* (110) Ag<sub>2</sub>ClBr surface [I-42d, no. 122], slab thickness = 8.5 Å: MS2 theoretical band gap 1.9 eV